DFT results

Compound, System, Theory, Remark, Result
amorphous InGaZnO4 of low density (5.24 g/cm³), "O atom (neighbours Ga at 1.83 Å (which has 4 O), Zn at 1.97 Å (3 O), In at 2.13 Å (5 O); 3.14 Å from the defect) at an O vacancy (charge +1; the missing O was bonded to 1 In, 1 Ga and 1 Zn; nearest metals Ga at 1.5 Å, Zn at 2.0 Å, In at 2.4 Å, Zn at 3.0 Å and In at 3.6 Å)", DFT (r2SCAN), a learned potential made the glass; this form is never the stable one in HSE06, integrated s spin density within the atom's PAW sphere 0.007 electrons; p spin population ρp inside the atom's PAW sphere 0.066 electrons
CCCC(ads) → 2 C2(ads) on CoAl(110) with Al/Co termination, -, harmonic transition-state theory on optB88-vdW//rev-vdW-DF2, the same calculation in rev-vdW-DF2 missed its lab check on barriers, log10 kf(200 °C) in s⁻¹ -2.2; log10 kf(300 °C) in s⁻¹ 0.4; log10 kf(400 °C) in s⁻¹ 2.3
amorphous indium gallium zinc oxide with an atomic ratio of In:Ga:Zn = 4:1:1, "O atom (bonded to 3 In and 1 Zn; 3.74 Å from the defect) at interstitial H (charge -1; as a hydroxyl; nearest metals In at 2.4 Å, Zn at 2.6 Å, In at 2.8 Å, In at 2.8 Å and In at 3.1 Å)", DFT (r2SCAN), "not checked against measurements; a learned potential made the glass; metals trap two of the electrons, and in HSE06 such forms are almost never as stable as charge +1; includes a lasting rearrangement of the glass; without the cell's charged background, about 0.2 eV higher per unit of positive charge; with the core hole its sign may differ", initial-state ΔBE(O 1s) vs. the O mean in the defect-free film -0.37 eV; change in the atom's initial-state O 1s binding energy on introducing the defect -0.18 eV
wurtzite polymorph of GaN, (0001) layer biaxially strained by -2%, HSE06 on r2SCAN+rVV10 geometries, this method missed its lab check, calculated VBM–CBM gap 3.4 eV